Simulation summary

Compound	Symmetry	System	Functional	Remark	Distance from the Bi atom to its nearest neighbour, Zn (charge 0) [Å]	Displacement of the Bi atom from the lattice site (charge 0) [Å]	Distance from the Bi atom to its nearest neighbour, Zn (charge -1) [Å]	Displacement of the Bi atom from the lattice site (charge -1) [Å]
ordered ZnSe0.25S0.75	P-43m, No. 215	Bi on the S site, ordered phase of the alloy	HSE06	this charge state isn't settled	2.60	0.03	2.53	0.01